Calculated properties

When NiGeO3 [R-3] is calculated with r²SCAN+U+rVV10, the formation energy is -1.67 eV per atom. When BiNiO3 [Pnma] is calculated with DFT (r2SCAN), the formation energy is -1.15 eV per atom. When tantalum disilicide (TaSi2) [Fddd] is calculated with DFT (r2SCAN), the formation energy is -0.43 eV per atom. When TaSi2 (P6222) is measured, the formation enthalpy is -115.9 kJ/mol (298 K). When ScAsS [P3m1] is calculated with DFT (r2SCAN), the formation energy is -1.48 eV per atom. When copper aluminium ditelluride (CuAlTe2) [I-42d] is calculated with r²SCAN+rVV10, the formation energy is -0.40 eV per atom. When TaOBr3 [P42/m] is calculated with DFT (r2SCAN), the formation energy is -1.66 eV per atom. When Li2Ta2TeO9 [R3c] is calculated with DFT (r2SCAN), the formation energy is -2.38 eV per atom. When MgCo6Ge6 [P-62m] is calculated with DFT (r2SCAN), the formation energy is -0.08 eV per atom.